Simulation summary

bulk InSb (F-43m) in which 1.56% of the antimony sites are occupied by tellurium (impurity density 2.3×10²⁰ cm⁻³) (periodically repeated neutral impurity, at the pure host's r2SCAN+rVV10 lattice constants, SOC not included) was studied in r2SCAN (remark: not checked against measurements; the sampled k-points may miss some valleys), where its Fermi level relative to the conduction band minimum of the undoped host at the same electron concentration with a jellium background equals 0.841 eV. Si-terminated hexagonal MoSi2(10-11) with subsurface interstitial H (areal hydrogen concentration 1.4 nm⁻², lowest-energy configuration with the atom in the first 2.15 Å below the surface) was studied in rev-vdW-DF2 (remark: this method missed its lab check on pure metals), where its incorporation energy of H with μ_H = ½ E(H2) (gas-phase molecule, negative if exothermic) equals 0.67 eV and its energy relative to the H adatom equals 1.11 eV. The mean spectrum of 8 random O atoms in amorphous In-Ga-Zn-O (In:Ga:Zn = 1:3:6) (melt-quench model no. 5, without defects, 1 eV smearing, energy calibration from the experimental ZnO peak position) was studied in r2SCAN with half a core hole (remark: such values missed their lab check; a learned potential made the glass), where its X-ray absorption onset E_onset at the O K edge (0.25 Mb criterion) equals 532.00 eV, its centroid energy of the O K-edge absorption spectrum between 528 and 548 eV equals 538.88 eV and its E_peak of the O K-edge absorption (single peak) equals 535.7 eV. the reaction CH3OH* → CH3* + OH* on Mo(321) precovered with 1.2 PhEt per nm² (1.67 nm² cell, PhEt: ethylbenzene) was studied in r2SCAN+rVV10//rev-vdW-DF2 (remark: the same calculation in rev-vdW-DF2 missed its lab check on clean surfaces' barriers; any barrier to entering the layer is left out), where its ETS relative to the gas-phase reactant equals -0.22 eV. Within r2SCAN+rVV10, a regular Al-O bond near the interface of amorphous Al2O3 on SnO(001) (1.5 Å into the amorphous Al2O3 from interface 1, total charge 0, reaction: Al-O + H2 → Al-H + H-O) (remark: one path at one site in one model; not checked against measurements) is found to have a barrier for the forward reaction of 0.42 eV, a reverse energy barrier of 0.54 eV and an energy change of the reaction (products minus reactants) of -0.11 eV. Within rev-vdW-DF2//r2SCAN+rVV10, the etch step (*AsH)(*Br)2GaBr → the surface without it + GaBr3(g) (GaBr3 leaving; once the site has reacted with 3 HBr) on clean In0.5Ga0.5As(110) surface (cell area 1.46 nm²) (remark: not checked against measurements; no saddle was found; the alloy is an ordered stand-in) is found to have a forward activation energy of 1.42 eV. Within r2SCAN+rVV10, interstitial hydrogen near the interface between amorphous SiO2 and monolayer MoS2 (0.4 Å into monolayer MoS2 from interface 1, bonded to 1 O in charge state +1 and to 1 S in charge state -1) (remark: one site in one model; the same calculation in HSE06 missed its lab check) is found to have a (0/-1) charge transition level above the VBM of monolayer MoS2 of 1.53 eV. Within G0W0@r2SCAN + r2SCAN relaxation energies, a Li substitutional on C (Li_C) in orthorhombic silicon carbodiimide nitride in Aea2 (remark: the host's gap may be too narrow; not converged with the cell's size; not checked against measurements) is found to have a transition level ε(2+/+) measured from the VBM of 2.71 eV and a transition level ε(+/0) measured from the VBM of 3.60 eV. Within PBEsol, perovskite-type BaTiO3 co-doped on the Ti sublattice with 1 In and 1 Nb per 8 formula units (minimum-energy configuration among those sampled, fully optimized, Cm symmetry, a ≤ b ≤ c in pseudocubic notation) (remark: the same calculation in r2SCAN+rVV10 missed its lab check; the cell is polar, so this may be a frozen ferroelectric's response) is found to have a soft TO mode frequency for E ∥ a of 111 cm^-1, a b-axis soft-mode frequency of 111 cm^-1, a soft-mode frequency (E ∥ c) of 159 cm^-1, a relative weight of the soft mode in the phonon part of the permittivity (E ∥ a) of 0.13, a soft-mode fraction of the ionic dielectric constant along b of 0.13 and a fraction of the c-axis ionic permittivity due to the soft mode of 0.24. Within r2SCAN ΔSCF on r2SCAN+rVV10 geometries, a C atom (in a molecule with no bond to the surface; bonded to H, C and N; one of 2 alike) of intact adsorbed 1,3-dimethylimidazol-2-ylidene on α-cristobalite SiO2(101) with OSiMe3 and OH coverages of 2.4 and 2.4 nm⁻² (adsorbed at a surface density of 0.61 × 10¹⁴ per cm²) (remark: its lab check passed, but had no case like this; one of several forms of this termination) is found to have a C 1s BE (vs. E_vac of the adsorbate-free surface, one-point calibration to experiment) of 290.98 eV. An Au substitutional on Ga (Au_Ga) in cubic GaAl3P4 in P-43m (chemically ordered alloy) was studied in HSE06, where its highest stable charge state equals 1 e and its lowest stable net charge equals -2 e. Within rev-vdW-DF2//r2SCAN+rVV10, the etch step (*N)2(*NH)TiF + HF(g) + H2O(g) → (*N)2TiF2···*NH2 + H2O(g) (HF adding across the Ti-N back bond (to *NH), with H2O as the proton's relay; Ti in place of the reacting Si atom) on (0001) face of beta-Si3N4 carrying 6.0 NH2 and 6.0 NH groups per square nanometer (in-plane cell area of 1.50 nm²) (remark: not checked against measurements) is found to have an E_coads (both molecules before reaction, negative when bound) of -1.39 eV. Within PBE0-D3(BJ)/SMD//B3LYP-D4 with 12 explicit outer waters, the aqueous equilibrium [Hf(OH)6]²⁻ + C6H6O ⇌ [Hf(C6H5O)(OH)5]²⁻ + H2O (ligand, in any protonation state: phenolate) (remark: not checked against measurements, and ωB97M-V/SMD's mean absolute error on binding constants is 2.5 log units; a structure keeps a stray imaginary mode) is found to have a log K at 25 °C of 5.1. MgZnO2 (Pmc21) with Sb on 12.5% of the Mg sites (2.6×10²¹ cm⁻³) (ordered alloy, periodic array of neutral dopants, at the undoped r2SCAN lattice, site symmetry m, no spin-orbit coupling) was studied in TASK on r2SCAN geometries (remark: not checked against measurements; the host is distorted throughout the cell; another form is close in energy, and other methods may prefer it), where its ΔEV on doping (host-core aligned) equals -0.037 eV, its valence-band-edge spectral weight after doping equals 78 %, its Sb contribution to the valence band maximum equals 0.2 % and its valence-band-edge spin splitting ΔEv (minority − majority) equals 0.035 eV. Within harmonic transition-state theory on r2SCAN+rVV10//rev-vdW-DF2, the formation of Mo(NH3)(PF3)2* and P* from Mo(NH3)P(PF3)2* on the Mo/N-terminated β-Mo2N(001) slab (remark: the same calculation in rev-vdW-DF2 missed its lab check on barriers; only an estimate, as no saddle converged) is found to have a base-10 logarithm of the forward reaction rate constant in s⁻¹ at 200 °C of 10.9, a base-10 logarithm of the forward reaction rate constant in s⁻¹ at 300 °C of 11.1, a base-10 logarithm of the forward reaction rate constant in s⁻¹ at 400 °C of 11.3 and a log10 kb (s⁻¹ per site, unit coverages) at 300 °C of 12.0. the reaction TaF5* → TaF4* + F* on Si-terminated TaSi2(10-12) precovered with 6.5 I per nm² (1.53 nm² cell) was studied in rev-vdW-DF2 (remark: this method missed its lab check on clean surfaces' barriers; the search may have missed a lower arrangement of the layer), where its ETS relative to the gas-phase reactant equals 1.00 eV. the gas-phase dissociative ionization e⁻ + SbMe2(OSiMe3) → SbMe(OSiMe3)⁺ + CH3 + 2 e⁻ was studied in B2GP-PLYP-D3(BJ)//ωB97X-D3(BJ) (remark: not checked against measurements), where its Eth (thermochemical, 0 K) equals 9.48 eV. Within RPBE on rescaled r2SCAN geometries, one He atom captured by the Zr monovacancy in orthorhombic zirconium disilicide in Cmcm (He in 10-fold Si coordination) (remark: not checked against measurements) is found to have an Eb of interstitial He to the vacancy (no ZPE, Eb > 0 for attraction) of 2.19 eV and a He–vacancy binding energy (relative to interstitial He, positive for attraction, with r2SCAN ZPE correction) of 2.23 eV. Within r2SCAN, silicon segregated at the Cu(001)∥TiN(001) coincidence interface (interfacial solute density of one atom per 0.83 nm², 13:9 surface cells in coincidence at 33.7°, TiN side strained by 1.5% and 1.5%) (remark: not checked against measurements; an idealized interface, with no sites tried inside the TiN) is found to have a surface segregation energy, substitutional solute in bulk Cu to the Cu fracture surface, negative if bound of -0.42 eV. the product complex (PC) for the abstraction Ta(CH3)3Cl2(g) + NH2(g) → Ta(CH2)(CH3)2Cl2(g) + NH3(g) (S = 1/2) was studied in ωB97X-D3(BJ), where its C-H internuclear distance for the bond broken in going from reactants to products equals 2.89 angstrom, its Mayer bond order of the reaction's scissile C–H bond equals 0.00, its N-H internuclear distance for the bond formed in going from reactants to products equals 1.02 angstrom and its N-H Mayer bond order (bond formed by the reaction) equals 0.96. Within HSE06, a H–Al defect pair (H_i–Al_Ge) in α-quartz germanium dioxide in P3121 (most stable geometry for each charge state) (remark: the supercell may bias an open shell's anisotropy; not checked against measurements) is found to have a dΔE_f/dε for (001) in-plane biaxial strain (positive in tension), q = +1, εF = 0 at the VBM of 6 meV/%, a strain derivative of the defect formation energy for uniaxial stress along [100] (tensile strain positive), charge state +1, EF at the VBM, minimum over defect orientations of -17 meV/% and a max. dE_f/dε over orientations (uniaxial stress ∥ [100], tensile ε > 0, q = +1, EF = E_VBM) of 12 meV/%. Within ωB97M-V//ωB97X-D3(BJ), the gas-phase reaction Mo(N(CH3)2)4 + cyclo[OSiH2OSiH2] → Mo(OSiH2OSiH2N(CH3)2)(N(CH3)2)3 (second reactant: a molecular model of a siloxane ring of two Si; surface modeled: silica) is found to have a κ_Eckart (highest TS, 100 °C) of 1, a κ_Eckart (highest TS, 200 °C) of 1, a κ_Eckart (highest TS, 300 °C) of 1 and a κ_Eckart (highest TS, 400 °C) of 1. H2O adsorbed on the (10-15) surface of Ru precovered with 1.2 chd per nm² (1.69 nm² cell, chd: 1,3-cyclohexadiene) was studied in rev-vdW-DF2 (remark: this method missed its lab check on clean surfaces; the clean surface's cell may differ in width), where its ΔE_ads relative to the clean surface (positive = weaker adsorption) equals 0.18 eV. H2O* → OH* + H* on O-precovered, Si-terminated Mo3Si(110) (17.7 O/nm²) (A = 1.35 nm²) was studied in harmonic transition-state theory on RPBE//rev-vdW-DF2 (remark: the surface itself rearranges; the layer rearranges into a lower form than its reference; the layer has a lower arrangement that the search missed; the barrier may be far too high, as the path may not begin at the reactant's lowest pose; counts from the reactant's rearranged layer; the top may be too high, as its layer is in a higher form than the reactant's; may include a further rebuilding of the surface; only an estimate, as no saddle converged; may be too fast, as any rise to the separated fragments isn't counted), where its base-10 logarithm of the forward reaction rate constant in s⁻¹ at 200 °C equals -14.7, its base-10 logarithm of the forward reaction rate constant in s⁻¹ at 300 °C equals -9.9 and its base-10 logarithm of the forward reaction rate constant in s⁻¹ at 400 °C equals -6.5. Within LAK on r2SCAN geometries, an In atom (bonded to 5 O at 2.01 to 2.24 Å) in amorphous In-Ga oxide (In:Ga = 3:1) (defect-free, quenched sample 7) (remark: such values missed their lab check, which had only other elements; a learned potential made the glass; the sign means little, as η is near 1) is found to have a QCC C_Q for In-115 of 262 MHz. Within r2SCAN, the 11 O atoms (those within 4 Å of the defect) at an O vacancy (charge 0; the missing O was bonded to 3 Ga and 1 Zn; nearest metals Ga at 1.4 Å, Ga at 1.8 Å, Ga at 2.4 Å, Zn at 2.5 Å and Ga at 3.7 Å) in amorphous In-Ga-Zn-O (In:Ga:Zn = 1:4:1) (remark: not checked against measurements; a learned potential made the glass) is found to have an initial-state ⟨EB(defect) − EB(no defect)⟩ for the O 1s level of the same atoms of -0.03 eV. Within PBEsol on HSE06 geometries, Zr on Al's site next to interstitial H in wurtzite AlN in P63mc (charge +1, spin 1/2, about Cs symmetry, nucleus: Al with 4 N at 1.88 to 1.90 Å, 4.06 Å from the atom with the most spin) (remark: this charge is never the stable one; the isotropic part lacks core polarization) is found to have an isotropic component of the aluminum-27 hyperfine interaction of 22.0 MHz and an axial part b of the aluminum-27 hyperfine interaction (A∥ = A_iso + 2b) of 2.23 MHz. A Ga atom (neighbours O at 1.85, 1.85 and 1.85 Å; H at 1.59 Å; nearest metal Ga at 2.96 Å; 1.59 Å from the defect) at interstitial H (charge -1; as H on metal; nearest metals Ga at 1.6 Å, In at 2.3 Å, Ga at 3.0 Å, In at 3.1 Å and Ga at 3.2 Å) in amorphous oxide of In and Ga in the atomic ratio 1:5 was studied in HSE06 ΔSCF on r2SCAN geometries (remark: not checked against measurements; a learned potential made the glass; usually not the lowest form at this charge; without the cell's charged background, about 0.2 eV higher per unit of positive charge), where its Ga 2p core-level binding energy shift relative to the Ga average in the defect-free film equals -0.27 eV. Within r2SCAN, an In atom (neighbours O at 2.09, 2.18, 2.27, 2.28 and 2.38 Å; H at 1.79 Å; nearest metal Zn at 2.95 Å; 1.79 Å from the defect) at an O vacancy with one H 3.0 Å away (charge -1; as H on metal; the missing O was bonded to 1 Ga and 2 Zn; the metals nearest to the vacant site are Ga at 1.6 Å, Zn at 1.7 Å, Zn at 2.0 Å, Zn at 3.0 Å and Zn at 3.2 Å) in amorphous In-Ga-Zn oxide (In:Ga:Zn = 5:1:3) (remark: such values missed their lab check, which had only other elements; a learned potential made the glass; it may ionize in a larger cell; metals trap two of the electrons, and in HSE06 such forms are almost never as stable as charge +1) is found to have a QCC C_Q for In-115 of -336 MHz and an asymmetry parameter η of the electric field gradient tensor of 0.60. A Ga atom (bonded to 5 O; 3.39 Å from the defect) at two interstitial H from a split H2 (charge 0; as one H on metal and a hydroxyl; the metals nearest to either H are Zn at 1.7 Å, In at 2.1 Å, Zn at 2.5 Å, Zn at 2.5 Å and In at 2.7 Å) in amorphous InGaZnO4 (cooled at 270 K/ps) was studied in r2SCAN (remark: not checked against measurements; a learned potential made the glass; with the core hole its sign may differ), where its initial-state Ga 1s core-level binding energy shift relative to the Ga average in the defect-free film equals 0.01 eV and its ΔEB(Ga 1s, initial state) with respect to the same site in the defect-free cell equals -0.05 eV. Within PBE0-D3(BJ)//ωB97X-D3(BJ), the gas-phase ion-pair formation e⁻ + SnCl(NMe2) → SnCl⁻ + NMe2⁺ (rearranged) + e⁻ (remark: not checked against measurements) is found to have an Eth (thermochemical, 0 K) of 7.18 eV. Within optB88-vdW//rev-vdW-DF2, the elementary step cyclo[CH2CH2CHCHCH2CHCHCH]* → cyclo[CCH2CH2CHCHCHCH2CH]* + H* on the Ir(100) surface (remark: the same calculation in rev-vdW-DF2 missed its lab check) is found to have an ETS − EIS, with the adsorbed reactant as initial state of 0.70 eV.